DFT results

At the HSE06 hybrid DFT level, V_N near the Si₃N₄/GaN interface on the polar faces of GaN (1.8 Å into the amorphous Si3N4 from interface 2, the N face, (000-1), of GaN against Si3N4, at a site bonded to 3 Si) (remark: one site in one model) shows a net spin moment (charge state +2) of 1 μB, a shortest distance across the vacancy, Si-Si (charge state +2) of 4.34 Å and a largest Hirshfeld spin of one atom, on Si (charge state +2) of 0.61 μB. According to LAK on r2SCAN geometries, an O atom (bonded to 4 In at 2.10 to 2.29 Å) in amorphous indium zinc oxide with an atomic In:Zn ratio of 5:1 (defect-free, quenched sample 6) (remark: such values missed their lab check; a learned potential made the glass) has a quadrupole coupling C_Q of ¹⁷O of 1.81 MHz. According to ωB97M-V//r2SCAN+rVV10, the reaction Y* + 3 F* + 3 HCOOH(g) → Y vacancy + Y(HCOO)3(g) + 3 HF(g) at a top Y atom (originally bonded to 8 F) on YF3(010) (1.66 nm² cell) (remark: r2SCAN+rVV10 missed its lab check on which materials etch) has an overall reaction energy per atom removed of 5.98 eV. According to r2SCAN meta-GGA, the (B_Al–Be_Al) defect complex in w-AlN (charge 0, C1 symmetry, local vibrational mode: the only one, in a phonon gap) has a share of the mode's kinetic energy (on an N 1.71 Å from the defect's Be) of 0.02.